Calculated properties

According to hybrid DFT (HSE06), an As vacancy with added F near the interface of Al2O3 on As-terminated GaAs(001) (0.7 Å into the GaAs from interface 1, the upper As-terminated (001) face of GaAs against Al2O3) (remark: one site in one model; includes a wider rearrangement of the stack; the defect moves or rebonds away from this site; its depth differs with its charge; not checked against measurements) has a binding energy (positive if bound) relative to interstitial F 8.9 Å into the GaAs (Fermi level at mid-gap of GaAs) of 3.53 eV and a binding energy (positive if bound) relative to interstitial F 8.9 Å into the GaAs (Fermi level at the CBM of GaAs) of 2.28 eV.